Computed values

DFT-r2SCAN gives trigonal TiPtSe3Te [P3m1] a near-Fermi-level density of states (DOS, window half-width ≈ 0.4 eV) of 0.416 states/eV per atom. DFT (LDA) predicts that Mg8YZn4 [C2/m] has a near-Fermi-level density of states (DOS, window half-width ≈ 0.4 eV) of 0.347 states/eV per atom. optB86b-vdW gives a Hf dopant on a Zr site (HfZr) in tetragonal ZrS (zirconium sulfide) [P4/nmm] (1 in 16) a near-Fermi-level density of states (DOS, window half-width ≈ 0.4 eV) of 0.612 states/eV per atom. DFT-PBEsol predicts that Ba substituting for K (site 1 of 2) in K3Ta2PbO9 [P-3m1] (1 in 6) has a near-Fermi-level density of states (DOS, window half-width ≈ 0.4 eV) of 0.375 states/eV per atom.